DFT results

Calculations on tetragonal WPt5 (P4/mmm, #123) (fixed CrPt5 cell) with TM (remark: doubtful: the average over energy may be far from the value at the Fermi level itself, and can even change the other way) yield a DOS near EF (about ±0.2 eV) of 1.108 states/eV per atom.
With HSE06, we obtain for CaCu2In (R-3m) a DOS near EF (about ±0.2 eV) of 0.334 states/eV per atom, a Fermi velocity averaged over the Fermi surface of 8.979 10⁵ m/s, a shear modulus (VRH average) of 25.95 GPa, an E_Hill of 65.40 GPa, an elastic tensor component C11 of 125.8 GPa and an elastic tensor component C12 of 53.00 GPa.
Calculations on hexagonal Hf4C2AsS (P-6m2, #187) (-0.5% [0001] uniaxial strain) with r2SCAN yield a DOS near EF (about ±0.2 eV) of 0.330 states/eV per atom, a strain energy of 0.289 meV atom⁻¹ and a σ_uniaxial (tensile > 0) of -1.401 GPa.
With vdW-DF2, we obtain for tetragonal MoPt4Ni3 (I4/mmm, #139) (at 6 GPa) a DOS near EF (about ±0.2 eV) of 1.265 states/eV per atom.